First-principles data

* LiCuF₄ (space group P2₁2₁2, No. 18): r2SCAN magnetic moment 0.0 μB per atom
* Li₄P₂S₆ (space group P3̄1m, No. 162): r2SCAN+rVV10 magnetic moment 0.0 μB per atom
* TaNI (space group Pmmn, No. 59): r2SCAN+rVV10 magnetic moment 0.0 μB per atom
* CaGa2S4 (space group I-4): r2SCAN+rVV10 magnetic moment 0.0 μB per atom
* NaCo₄Se₄ (space group Cmmm, No. 65): r2SCAN magnetic moment 0.0 μB per atom
* V₂WMo₆Zn (space group R3̄m, No. 166): PBE magnetic moment 0.0 μB per atom
* Rh₂BiSb (space group P2₁/m, No. 11): r2SCAN magnetic moment 0.0 μB per atom
* SbOF (space group P2₁/m, No. 11): r2SCAN+rVV10 magnetic moment 0.0 μB per atom
* ScAg4 (space group I4/m): PBE magnetic moment 0.0 μB per atom
* Fe₂Mo₃O₈ (space group P6₃mc, No. 186): r2SCAN+U magnetic moment 0.0 μB per atom
* Sr₂BiFeO₆ (space group P2₁/c, No. 14): r2SCAN+U magnetic moment 0.0 μB per atom
* Y₂Hf₂O₇ (space group Cmmm, No. 65): HSE06 magnetic moment 0.0 μB per atom